First-principles data

[the RPA on a reaction (on r2SCAN's orbitals)] trigonal Pb₂GeTeSe₂ [P3m1]: energy to give off solid Se by the RPA = 0.17 eV per Se atom